crystal & symmetry & theory & magnetic anisotropy constant [MJ/m³] & magnetic anisotropy energy [meV per magnetic atom] & magnetic anisotropy field [T] & magnetic hardness parameter & bound on the energy product [kJ/m³] & spin magnetisation [T] \\
\hline
Mn$_{4}$ScTa & R3m, No. 160 & r2SCAN + SOC & 3.30 & 0.46 & 15 & 3.75 & 59 & 0.54 \\